Ag7In in Fm-3m, cubic by vdW-DF-C09 (remark: without LO-TO splitting) → highest phonon wavenumber at q = 0 (without LO–TO splitting) 189 cm^-1
MgLa2CoC in P4/mmm by MACE-MPA-0 (machine-learned potential) (remark: without LO-TO splitting) → highest phonon wavenumber at q = 0 (without LO–TO splitting) 672 cm^-1
LaCo2SiN in Cmcm, orthorhombic by MACE-MPA-0 (machine-learned potential) (remark: without LO-TO splitting) → highest phonon wavenumber at q = 0 (without LO–TO splitting) 559 cm^-1
Pt4Al5Ge in Cmmm, orthorhombic by PET-OMAD-S (machine-learned potential) (remark: without LO-TO splitting) → highest phonon wavenumber at q = 0 (without LO–TO splitting) 403 cm^-1
HfCo4Ge3 in I4/mmm, tetragonal by GGA-PBEsol (remark: without LO-TO splitting) → highest phonon wavenumber at q = 0 (without LO–TO splitting) 274 cm^-1
Tl4MnSnF12 in R-3m, rhombohedral by MACE-MPA-0 (machine-learned potential) (remark: without LO-TO splitting) → highest phonon wavenumber at q = 0 (without LO–TO splitting) 558 cm^-1
Pb3Hg2Se5 in R-3m, rhombohedral by MACE-MPA-0 (machine-learned potential) (remark: without LO-TO splitting) → highest phonon wavenumber at q = 0 (without LO–TO splitting) 150 cm^-1
C10H12O8 in P-1 by r2SCAN+D3(BJ) (remark: without LO-TO splitting) → highest phonon wavenumber at q = 0 (without LO–TO splitting) 3212 cm^-1
Hf2ReMn3 in R-3m, rhombohedral by MACE-MPA-0 (machine-learned potential) (remark: without LO-TO splitting) → highest phonon wavenumber at q = 0 (without LO–TO splitting) 298 cm^-1
La2PdPtAl2N2 in P21/m by PET-OMat-S (machine-learned potential) (remark: without LO-TO splitting) → highest phonon wavenumber at q = 0 (without LO–TO splitting) 661 cm^-1
TaTiCo3Cu in R3m, rhombohedral by EAM (force field) (remark: without LO-TO splitting) → highest phonon wavenumber at q = 0 (without LO–TO splitting) 414 cm^-1
Rh7In in Fm-3m, cubic by HSE (remark: without LO-TO splitting) → highest phonon wavenumber at q = 0 (without LO–TO splitting) 260 cm^-1
Ge7Si2C in R3m by PET-OMat-S (machine-learned potential) (remark: without LO-TO splitting) → highest phonon wavenumber at q = 0 (without LO–TO splitting) 607 cm^-1
BaSr4Mg in Amm2, orthorhombic by PET-OMat-S (machine-learned potential) (remark: without LO-TO splitting) → highest phonon wavenumber at q = 0 (without LO–TO splitting) 104 cm^-1
AgAu3In4O8 in Imm2, orthorhombic by MACE-MPA-0 (machine-learned potential) (remark: without LO-TO splitting) → highest phonon wavenumber at q = 0 (without LO–TO splitting) 558 cm^-1
ZrMnGe in I4/mmm, tetragonal by MACE-MPA-0 (machine-learned potential) (remark: without LO-TO splitting) → highest phonon wavenumber at q = 0 (without LO–TO splitting) 250 cm^-1
CaFeNiSi2 in I-4m2, tetragonal by MACE-MPA-0 (machine-learned potential) (remark: without LO-TO splitting) → highest phonon wavenumber at q = 0 (without LO–TO splitting) 330 cm^-1
Pd5P in C2/m by MACE-MPA-0 (machine-learned potential) (remark: without LO-TO splitting) → highest phonon wavenumber at q = 0 (without LO–TO splitting) 351 cm^-1
Si2HCl5 in P2_1/c, monoclinic, at 1.5 GPa by rVV10 (remark: without LO-TO splitting) → highest phonon wavenumber at q = 0 (without LO–TO splitting) 2234 cm^-1
NaNbO3 (sodium niobate) in Pm-3m, cubic, at 8 GPa by WC (remark: without LO-TO splitting) → highest phonon wavenumber at q = 0 (without LO–TO splitting) 592 cm^-1
NaLuTe2 in R-3m by PET-OMAD-S+D3(BJ) (machine-learned potential) (remark: without LO-TO splitting) → highest phonon wavenumber at q = 0 (without LO–TO splitting) 172 cm^-1
MgPt5Al4 in P4/mmm, tetragonal by SevenNet-0 (machine-learned potential) (remark: without LO-TO splitting) → highest phonon wavenumber at q = 0 (without LO–TO splitting) 343 cm^-1
Ta7W in Cmmm, orthorhombic by PET-MAD-S 1.6 (machine-learned potential) (remark: without LO-TO splitting) → highest phonon wavenumber at q = 0 (without LO–TO splitting) 151 cm^-1
Pd4LiAg2 in Immm, orthorhombic by SevenNet-0 (machine-learned potential) (remark: without LO-TO splitting) → highest phonon wavenumber at q = 0 (without LO–TO splitting) 319 cm^-1
AlGa3S4Br4 in Cm by PET-OMAD-S+D3(BJ) (machine-learned potential) (remark: without LO-TO splitting) → highest phonon wavenumber at q = 0 (without LO–TO splitting) 451 cm^-1
bromoform (CHBr3) in P6_3, hexagonal, at 4.5 GPa by SevenNet-l3i5+D3(BJ) (machine-learned potential) (remark: without LO-TO splitting) → highest phonon wavenumber at q = 0 (without LO–TO splitting) 3137 cm^-1
MgZnSi in P6_3/mmc, hexagonal by HSE (remark: without LO-TO splitting) → highest phonon wavenumber at q = 0 (without LO–TO splitting) 348 cm^-1
antiperovskite La3InN in Pm-3m, cubic, (001) plane strained biaxially by +1.5% by PET-OMat-S (machine-learned potential) (remark: without LO-TO splitting) → highest phonon wavenumber at q = 0 (without LO–TO splitting) 299 cm^-1
NiAg3O6 in Cmmm by GGA-PBEsol (remark: without LO-TO splitting) → highest phonon wavenumber at q = 0 (without LO–TO splitting) 653 cm^-1
NaMg4PAs2 in P4/mmm, tetragonal by GGA-PBEsol (remark: without LO-TO splitting) → highest phonon wavenumber at q = 0 (without LO–TO splitting) 322 cm^-1
PtAgF6 in R-3, rhombohedral by PET-MAD-S 1.6 (machine-learned potential) (remark: without LO-TO splitting) → highest phonon wavenumber at q = 0 (without LO–TO splitting) 579 cm^-1
Zr2ZnN in Cmcm, orthorhombic by MACE-MPA-0 (machine-learned potential) (remark: without LO-TO splitting) → highest phonon wavenumber at q = 0 (without LO–TO splitting) 438 cm^-1